Computed values

the reaction Ru(EtCp)2* + O* → Ru(EtCp)* + cyclo[C(CH2CH3)(O)CHCHCHCH]* on Ru(10-15) | r²SCAN+rVV10//rev-vdW-DF2 (remark: this method puts whole depositions too far uphill) | reaction energy at infinite separation of the adsorbed species -1.03 eV
gaseous MoClBr3, name: tribromochloromolybdenum | binary-encounter-Bethe (BEB) theory on Hartree-Fock orbitals with an ωB97M-V threshold (remark: not checked against measurements; Hartree-Fock's electronic state may differ from DFT's) | σ_max (total electron-impact ionization) 18.2 Å² | E(σ_max) for electron-impact ionization 67 eV
cobalt disilicide (CoSi2), (375)-oriented surface, fluorite structure, unreconstructed, terrace ending in a whole Si-Co-Si layer, vicinal to (111), third lowest-energy edge termination in PBEsol at midway chemical potentials, whose least coordinated atom is Co with 4 neighbours, with 1 fewer Si atom per period than the crystal and its terraces would have | r²SCAN+rVV10 on rescaled PBEsol geometries (remark: not checked against measurements) | surface energy per unit area (chemical potentials midway between the pure elements' limits) 2.42 J/m²
gaseous PCl2(NEt2), name: dichloro(diethylamino)phosphine | binary-encounter-Bethe (BEB) theory on Hartree-Fock orbitals with an ωB97M-V threshold (remark: not checked against measurements) | Maxwellian EII rate coefficient at kT_e = 2 eV 4.6e-16 m³/s | Maxwellian EII rate coefficient at kT_e = 3 eV 3.8e-15 m³/s | Maxwellian EII rate coefficient at kT_e = 5 eV 2.6e-14 m³/s | Maxwellian EII rate coefficient at kT_e = 10 eV 1.4e-13 m³/s
HfO2(-111) (monoclinic, hydroxylated, 2.3 terminal OH nm⁻² + 2.3 bridging OH nm⁻²), surface O atom (bonded to Hf, and to Hf of the adsorbate; accepting an H bond from O; level with the adsorbate-free surface's top heavy atom) beside the adsorbed product of the step O-H* + Hf(MeCp)2Me(OMe) → O-Hf(MeCp)Me(OMe)* + MeCpH, coverage 0.76 per nm² | r²SCAN ΔSCF on r²SCAN+rVV10 geometries (remark: its lab check passed, but had no case like this; the product may have lower forms) | O 1s BE (vs. E_vac of the adsorbate-free surface, one-point calibration to experiment) 534.75 eV | oxygen 1s core-electron binding energy shift (ΔCEBE) from the same level in the substrate -0.45 eV | ΔBE_initial(O 1s) vs. substrate peak -0.49 eV | final-state (screening) contribution to the O 1s binding energy shift from the substrate line 0.04 eV
bare Mo(110), MoCl5 adsorbed on a full inhibitor layer of trichloro(propyl)silane (bound by Si(nPr)Cl3 → SiC3H7* + 3 Cl*; 2.0 per nm²), 1.54 nm² cell | transition-state theory on rev-vdW-DF2//r²SCAN+rVV10 (remark: not checked against measurements; the inhibitors move aside, over an unknown barrier; with estimated vibrations) | Arrhenius activation energy of molecular desorption at 400 °C 1.59 eV | log10 k_des (k_des in s⁻¹) for desorption of the intact molecule at 250 °C 2.7 | log10 k_des (k_des in s⁻¹) for desorption of the intact molecule at 400 °C 6.2 | log10 k_des (k_des in s⁻¹) for desorption of the intact molecule at 550 °C 8.3
Ru(PF3)4 adsorbed on Al-terminated RuAl(100) | r²SCAN+rVV10//rev-vdW-DF2 (remark: the same calculation in rev-vdW-DF2 missed its lab check; some starts fell apart, so it may be short-lived) | energy of formation from Ru(s), HF(g), PH3(g) and H2(g) -10.35 eV
surface step [Al(C2H5)2(acac)]_ads → [Al(C2H5)2]_ads + [acac]_ads on the Al/Sc-terminated (111) facet of Al3Sc, acac: acetylacetonate | RPBE//rev-vdW-DF2 (remark: DFT didn't follow the whole path; the reactant is unbound in this method, so this means little) | reaction barrier measured from the adsorbed reactant 0.40 eV
OH-terminated amorphous SiO2 (4.1 OH nm⁻²), band of the antisymmetric Si-O stretch of O bonded to two Si (one mode per cell) at the reacting site after the step O-H* + SiMe3Cl → O-SiMe3* + HCl, 1.5 nm² cell | DFT (PBEsol) (remark: not checked against measurements; one small patch, and a learned potential made the glass; the product may have lower forms; rough, from few k-points) | integrated IR absorption intensity per cell, summed over both in-plane polarisations 330 km/mol
reaction Ir(C2H4)2Cp(g) + 5/2 CH3CH2OH(g) → Ir(s) + 5/2 CH3CHO(g) + 9/2 C2H4(g) | RPBE//rev-vdW-DF2 (remark: this method missed its lab check, putting depositions too far uphill) | reaction energy (electronic) 1.16 eV | Gibbs free energy change at 200 °C for gaseous reactants and products each at 1 bar -2.08 eV | Gibbs free energy change at 300 °C for gaseous reactants and products each at 1 bar -2.66 eV | Gibbs free energy change at 400 °C for gaseous reactants and products each at 1 bar -3.24 eV
gaseous SiFBr3, name: tribromofluorosilane | r²SCAN-D4//ωB97X-D3(BJ) (remark: not checked against measurements) | adiabatic electron affinity Eea 1.25 eV | anion vertical detachment energy 2.90 eV
aqueous cleavage of the Si-O bond of SiF3-OSi(CH3)3 (a cluster model of a silylated oxide or low-k film) by water (helped by H3PO4), 3 further explicit waters, etchant at 1 mol/L, associative path | PBE0-D3(BJ)/SMD//B3LYP-D4 (remark: this method missed its lab check; the change with temperature is unreliable) | log10 of the Eyring rate constant per bond (s⁻¹) at 80 °C and 1 M etchant 2.3 | log10 of the Eyring rate constant per bond (s⁻¹) at 160 °C and 1 M etchant 2.2
cubic columbium (Nb) (space group Im-3m, no. 229), Co_i migration | RPBE on r²SCAN geometries (remark: not checked against measurements) | highest saddle-point energy along the Co diffusion path relative to bulk Co 2.02 eV
N replacing O in the TiN(001)/m-ZrO2(010)/TiN(001) MIM stack, 9.8 Å from the electrode's outer plane at interface 1, in the monoclinic ZrO2, at a site bonded to 3 Zr, 9.2×10¹³ per cm² | LAK (remark: one site in one model) | q at EF of the electrode -1 e | Bader electron transfer from the defect to the electrode -0.35 | Q_Bader(N) -1.63 e
a-In–Ga–Zn–O with cation ratio In:Ga:Zn = 4:2:3, Zn atom (bonded to 4 O; 2.35 Å from the defect) at an O vacancy (charge +2; the missing O was bonded to 1 Ga and 2 Zn; nearest metals Zn at 2.0 Å, Ga at 2.1 Å, Zn at 2.3 Å, In at 3.5 Å and Ga at 3.6 Å) | HSE06 on r²SCAN geometries (remark: such values missed their lab check; a learned potential made the glass) | ⁶⁷Zn quadrupole coupling constant (C_Q) 40.6 MHz
zinc monoxide (ZnO), O_i center, charge +1, spin 1/2, about C1 symmetry, nucleus: O with 1 O at 1.32 Å and 2 Zn at 2.07 Å, part of the defect and with the most spin, mean of 2 alike | HSE06 hybrid DFT | ¹⁷O isotropic hyperfine coupling constant -39.7 MHz | ¹⁷O dipolar hyperfine coupling T (A∥ = a_iso + 2T) -79.0 MHz | ¹⁷O quadrupolar coupling constant CQ 15.2 MHz | quadrupolar asymmetry parameter ηQ 0.84 | N↑ − N↓ in the atom's Voronoi cell 0.436 electrons | site-projected net spin of s character (PAW sphere) 0.007 electrons
pristine, atomically flat Rh(331) surface of fcc Rh, primitive surface cell | r²SCAN + Boltzmann transport (remark: this method missed its lab check) | degree of diffuse electron scattering, 1 - p (0 when purely specular) 0.880 | one surface's contribution to (ρ − ρ0)d in a thick film, averaged over all current directions 5.05 μΩ cm nm | thickness-normalized surface resistivity contribution, Δρ·t per surface, thick film, [1-10] current direction 3.52 μΩ cm nm | thickness-normalized surface resistivity contribution, Δρ·t per surface, thick film, [11-6] current direction 6.56 μΩ cm nm | fraction of drift momentum lost in electron scattering, 1 - p, before relaxation (0 if specular) 0.845 | resistivity increase due to surface scattering times film thickness, per surface, for thick films with specularity set to zero 5.73 μΩ cm nm
orthorhombic calcium monosilicide (CaSi) (space group Cmcm, no. 63), 0.2 at.% excess Si | PBEsol + transition-state theory with r²SCAN vibrations (remark: the same calculation in r2SCAN missed its lab check on diffusion in compounds; a lower path may exist) | local Arrhenius slope at 300 °C, as an activation energy, of the net-transport (not tracer) diffusivity of Ca in the a direction 1.35 eV | log10 D_Ca (cm²/s) at 100 °C, ∥ a, net transport, not tracer -23.7 | log10 D_Ca (cm²/s) at 300 °C, ∥ a, net transport, not tracer -17.3 | log10 D_Ca (cm²/s) at 400 °C, ∥ a, net transport, not tracer -15.5
hexagonal molybdenum monophosphide (MoP) (space group P-6m2, no. 187), unsupported 0.8-nm-thick nanosheet with (0001) faces, made, 5 atomic layers, both faces Mo-terminated, with 5.5 F atoms/nm² adsorbed in an ordered layer on the top face, 300 K, current along [11-20] | r2SCAN meta-GGA (remark: not checked against measurements) | ballistic conductance per unit width 5.96 G₀/nm | ballistic Landauer conductance per cross-sectional area G/A 0.580 ×10¹⁵ S/m² | area-normalized ballistic conductance relative to bulk 0.968 | conductivity relative to bulk at the same constant relaxation time 0.377
gaseous AlMe2Br⁺, doublet, cation of: bromodimethylaluminium | ωB97X-D3(BJ) | Hirshfeld charge on Al 0.69 e | min. Hirshfeld charge per Me ligand 0.03 e | most positive sum of stockholder (Hirshfeld) atomic charges over one methyl ligand 0.30 e | Hirshfeld charge on Br -0.01 e | spin population (Hirshfeld) of the aluminum atom 0.12 | lowest spin population on any one methyl ligand from Hirshfeld analysis 0.13
Pca2₁ HfO2 with 3.12% Ca on cation sites, compensated by vacancies on 1.56% of O sites, (001) film at +2% biaxial strain, one quasi-random Hf31CaO63 cell, uniform polarization reversal through the tetragonal structure | DFT (PBEsol) (remark: not checked against measurements; the tetragonal structure is no minimum here, so the path may pass by others) | relative energy of the reversed state (initial state = 0, dopants not redistributed) 11.3 meV per formula unit | spontaneous polarization Ps (half the switched charge along c) 43.2 μC cm⁻²
gaseous ZrH2, name: zirconium dihydride | PBE0-D3(BJ)//ωB97X-D3(BJ) (remark: the singlet is spin-contaminated, so the true gap is probably about twice this) | triplet-to-singlet electronic energy change 0.15 eV
elementary step Al(N(CH3)2)Br* → AlBr* + N(CH3)2* over γ-TiAl(110) with Al termination | r²SCAN+rVV10//rev-vdW-DF2 (remark: this method puts whole depositions too far uphill; the slab's lower magnetic state isn't used) | reaction energy at infinite separation of the adsorbed species 0.48 eV
additional O atom in a-Ta50Si20N30, in one cell, at the highest saddle of the easiest endless path, with nearby atoms Ta 1.96, Ta 1.96, Ta 1.97 Å away, without zero-point energy | r2SCAN meta-GGA (remark: not checked against measurements; for H in metallic glasses such barriers are mostly above the measured ones; a learned potential made the glass) | Ea,perm (per atom, vs. triplet O2 gas) -1.14 eV
a-InGaZnO4 (cooling rate 3 K/ps), O atom (neighbours In at 2.05 Å (which has 5 O), In at 2.06 Å (4 O), In at 2.17 Å (5 O); 3.0 Å from the defect) at an O vacancy (charge +2; the missing O was bonded to 2 In, 1 Ga and 1 Zn; nearest metals In at 2.4 Å, In at 2.5 Å, Zn at 2.5 Å, Ga at 2.9 Å and Ga at 3.4 Å), 1 eV broadening, energy scale calibrated to ZnO's measured peak | LAK with a full core hole on r²SCAN geometries (remark: such values missed their lab check; a learned potential made the glass) | X-ray absorption onset E_onset at the O K edge (0.25 Mb criterion) 530.70 eV | O K-edge XAS intensity-weighted average energy (IWAE, 528–548 eV) 537.76 eV | 1st peak energy in O K-XANES (of 2 peaks) 532.9 eV | O K-edge absorption peak energy (2nd of 2 peaks) 535.9 eV
gaseous MoCl5(NHMe2), name: pentachloro(dimethylamine)molybdenum | PBE0-D3(BJ)//ωB97X-D3(BJ) (remark: not checked against measurements; a ground state's spin is unsure) | adiabatic ionization potential 8.53 eV
gas-phase abstraction reaction of Al(CH3)2Cl with SiH3 to give Al(CH3)2 and SiH3Cl | r²SCAN-D4 on a saddle from the learned potential OrbMol-v2 (remark: not checked against measurements; DFT didn't confirm this saddle) | doublet transition-state energy without ZPE, relative to the free reactants 30.4 kJ/mol
gaseous RuFCl3, name: trichlorofluororuthenium | binary-encounter-Bethe (BEB) theory on Hartree-Fock orbitals with an ωB97M-V threshold (remark: not checked against measurements; Hartree-Fock's electronic state may differ from DFT's; a ground state's spin is unsure) | σ_max (total electron-impact ionization) 13.8 Å² | E(σ_max) for electron-impact ionization 80 eV
a-TiO2 with a surface OH coverage of 4.1 per nm², reaction O-[C6H11]* + MoO2Cl2 → O-MoOCl2(O[C6H11])* at a full inhibitor layer of 3-hexyne (bound by hexyne + H* → C6H11*; 2.7 per nm²), less one molecule per cell,, 1.46 nm² cell, gas at 10 Pa | transition-state theory on rev-vdW-DF2//r²SCAN+rVV10 (remark: not checked against measurements; its electronic state is in doubt; one patch of a glass that a learned potential made; with estimated vibrations) | log10 of the forward rate constant from the adsorbed state (s⁻¹) at 400 °C 0.9
lanthanum-doped wurtzite AlN (8.33% of cation sites), (0001) film at -3% biaxial strain, one quasi-random Al44La4N48 cell, uniform polarization reversal through the layered hexagonal structure | DFT-LDA (remark: the same calculation in r2SCAN+rVV10 missed its lab check; real films switch at far lower fields) | Ec (intrinsic, max. path slope, forward) 59.3 MV/cm | Ec,int from the path's maximum slope, backward direction 56.6 MV/cm
bulk ZnO (P63mc) in which niobium occupies 2.78% of the zinc positions (impurity density 1.2×10²¹ cm⁻³), periodic array of neutral dopants, at the undoped r2SCAN lattice, site symmetry m, no spin-orbit coupling | TASK on r²SCAN geometries (remark: the same calculation in HSE06 missed its lab check; another form is close in energy, and other methods may prefer it) | theoretical host band gap change from the same number of free electrons alone (jellium countercharge, no dopant atoms) -0.068 eV | upward shift of the absorption onset energy (pristine host, same electron density, uniform neutralising background) 1.225 eV | m*e,opt of the undoped host at matched carrier density with jellium compensation 0.458 m_0 | bare plasma energy of the jellium-doped host at the same electron density 1.88 eV
a-In–Ga–Zn–O with cation ratio In:Ga:Zn = 1:1:2, Ga atom (bonded to 4 O; 2.62 Å from the defect) at interstitial H (charge -1; as a hydroxyl; nearest metals Ga at 2.3 Å, Zn at 2.4 Å, Zn at 2.5 Å, Ga at 2.6 Å and In at 2.8 Å) | r2SCAN meta-GGA (remark: not checked against measurements; a learned potential made the glass; metals trap two of the electrons, and in HSE06 such forms are almost never as stable as charge +1; includes a lasting rearrangement of the glass; without the cell's charged background, about 0.2 eV higher per unit of positive charge; with the core hole its sign may differ) | initial-state gallium 1s core-electron binding energy minus its mean value in the film without defects -0.16 eV | Ga 1s binding energy shift in the initial-state approximation, relative to the same atom without the defect -0.22 eV